First-principles data

Compound, Case, Functional, Remark, Nuclear quadrupole coupling constant C_Q of ¹⁷O [MHz]
a-InGaZnO₄ obtained at a quenching rate of 270 K ps⁻¹, "O atom (bonded to 1 Ga and 3 Zn; to 1 Ga and 2 Zn without the defect; 3.05 Å from the defect) at interstitial H (charge +1; as a hydroxyl; nearest metals Zn at 2.3 Å, Zn at 2.4 Å, Ga at 2.5 Å, Ga at 2.8 Å and In at 3.2 Å)", LAK on r²SCAN geometries, such values missed their lab check; a learned potential made the glass, -3.04